DFT results

PET-MAD corrected by r2SCAN run on cubic calcium hexafluorozirconate finished: maximum minus minimum axial CTE (300–800 K, MD with a DFT-corrected MLIP) = 0.0 ×10⁻⁶ K⁻¹